{"formula": "GeO2 with an amorphous structure", "case": "reaction Ge-O + H2 → Ge-H + H-O of one molecule with one Ge-O bond, once the molecule has reacted with one 1.77 Å bond between the attacked Ge (bonded to 4 O) and the leaving O (bonded to 2 Ge, bond angle 116°), selected for its low transition state", "xc": "r²SCAN+rVV10", "remark": "a learned potential made the glass; reducing the cations instead may be far more favourable", "net atomic charge on the attacked Ge (Bader) [e]": 2.17, "Bader charge on the leaving O atom [e]": -1.23, "Bader charge of the molecule-derived attacking H [e]": -0.20, "Bader charge q(H) of the transferred atom [e]": 0.64}